We ran r2SCAN+rVV10 on the band of the bend of OH bonded to Si (mixed with the Si-O stretch of OH bonded to Si; motion of the slab's own bonds; the higher in wavenumber of 2 such; one mode per cell) at the reacting site after the step Mg-O-H* + HfCl4 → Mg-O-HfCl3* + HCl (earlier: MgCp2 binds at O-H and loses Cp as CpH, then H2O replaces the grafted group's Cp with OH, releasing CpH) on α-cristobalite SiO2(101) with 4.9 single silanols per nm² (1.6 nm² cell) (remark: the product may have lower forms) and found that its contribution of the assigned motion to the band is 41 %.